Formula & Space group & Method & Modulus of rigidity (G) [GPa] & Modulus of elasticity [GPa] & Poisson coefficient & D$_{calc}$ [g/cm^3] & Inverse volume compressibility [GPa] & Universal anisotropy factor A$_{U}$ \\
\hline
MnVF$_{5}$ & C2/c & r2SCAN+U & 32.5 & 86.7 & 0.33 & 3.59 & 86.8 & 4.1 \\